According to PET-MAD-S 1.6 (machine-learned potential), monoclinic GaCu2Y2 (C2/c, #15) has a cell volume per atom of 19.6 Å^3/atom.